Task: estimate the CCSD(T)//ωB97X-D3(BJ) result for the gas-phase EI fragmentation SF<sub>2</sub> + e⁻ → [SF]⁺ + F + 2e⁻ (remark: not checked against measurements).
Answer: 0 K thermochemical limit for the reaction 13.91 eV

Task: estimate the B2GP-PLYP-D3(BJ)//ωB97X-D3(BJ) result for B–Cl bond cleavage on electron attachment to gas-phase BCl giving Cl⁻ and neutral B (remark: not checked against measurements).
Answer: 0 K thermochemical limit for the reaction 1.62 eV

Q: What does PBE0-D3(BJ)//ωB97X-D3(BJ) give for the electron-attachment-induced fragmentation of vapor-phase GeHFCl<sub>2</sub> into GeHFCl⁻ and neutral Cl (remark: not checked against measurements)?
A: The 0 K thermochemical limit for the reaction is 1.23 eV.

Q: What does PBE0-D3(BJ)//ωB97X-D3(BJ) give for the fragmentation of an isolated TiCl<sub>4</sub>(NH<sub>3</sub>) molecule into TiCl<sub>4</sub>⁻ and NH<sub>3</sub> upon electron attachment (remark: not checked against measurements)?
A: The 0 K thermochemical limit for the reaction is -2.17 eV.

Q: What does ωB97M-V//ωB97X-D3(BJ) give for the gas-phase ion-pair formation e⁻ + AlH2(OEt) → AlH2⁻ + OEt⁺ (rearranged) + e⁻ (remark: not checked against measurements)?
A: The 0 K thermochemical limit for the reaction is 10.11 eV.

Q: What does B2GP-PLYP-D3(BJ)//ωB97X-D3(BJ) give for the gas-phase dissociative ionization e⁻ + NHiPr → MeCH=NH⁺ + CH3 + 2 e⁻ (parent molecule: isopropylaminyl radical) (remark: not checked against measurements)?
A: The 0 K thermochemical limit for the reaction is 10.03 eV.

Task: estimate the ωB97M-V//ωB97X-D3(BJ) result for the electron-induced dipolar dissociation of gaseous FeOBr<sub>2</sub> into O⁻ and FeBr<sub>2</sub>⁺ (remark: not checked against measurements; unsure, as CCSD(T) disagrees).
Answer: 0 K thermochemical limit for the reaction 10.43 eV

Task: estimate the ωB97M-V//ωB97X-D3(BJ) result for the gas-phase dissociative electron attachment e⁻ + Rh(MeCp)(C4H6) → Rh(MeCp)⁻ + 1,3-C4H6 (ligand: butadiene) (remark: not checked against measurements).
Answer: 0 K thermochemical limit for the reaction 2.63 eV

Q: What does PBE0-D3(BJ)//ωB97X-D3(BJ) give for the gas-phase dissociative electron attachment e⁻ + MoS3 → MoS2 + S⁻ (remark: not checked against measurements)?
A: The 0 K thermochemical limit for the reaction is 2.07 eV.

Task: estimate the CCSD(T)//ωB97X-D3(BJ) result for the gas-phase DI process e⁻ + MgI(OH) → 2e⁻ + MgI⁺ + OH (remark: not checked against measurements).
Answer: 0 K thermochemical limit for the reaction 12.11 eV

Task: estimate the B2GP-PLYP-D3(BJ)//ωB97X-D3(BJ) result for the gas-phase dissociative ionization e⁻ + CHBr → CBr + H⁺ + 2 e⁻ (remark: this method's mean absolute error is over its lab check's limit; a ground state's spin is unsure).
Answer: 0 K thermochemical limit for the reaction 16.90 eV

Task: estimate the CCSD(T)//ωB97X-D3(BJ) result for the appearance of O⁺ from gaseous TaOCl<sub>2</sub> under electron impact (co-products: TaCl<sub>2</sub> + 2 e⁻) (remark: not checked against measurements; a large triples correction; a ground state's spin is unsure).
Answer: 0 K thermochemical limit for the reaction 21.64 eV

Task: estimate the ωB97M-V//ωB97X-D3(BJ) result for the gas-phase dissociative ionization e⁻ + Al(NEt2)2 → Al(NEt2) + NEt2⁺ (rearranged) + 2 e⁻ (remark: not checked against measurements).
Answer: 0 K thermochemical limit for the reaction 6.87 eV

Task: estimate the CCSD(T)//ωB97X-D3(BJ) result for the electron-attachment-induced fragmentation of vapor-phase SnCl(OH) into Sn(OH)⁻ and neutral Cl (remark: not checked against measurements).
Answer: 0 K thermochemical limit for the reaction 3.26 eV

Q: What does ωB97M-V//ωB97X-D3(BJ) give for the gas-phase dissociative ionization e⁻ + V(O)Me → VO + CH3⁺ + 2 e⁻ (remark: not checked against measurements)?
A: The 0 K thermochemical limit for the reaction is 12.14 eV.

Q: What does PBE0-D3(BJ)//ωB97X-D3(BJ) give for the gas-phase ion-pair formation e⁻ + NbBr5 → NbBr4⁺ + Br⁻ + e⁻ (remark: not checked against measurements)?
A: The 0 K thermochemical limit for the reaction is 6.40 eV.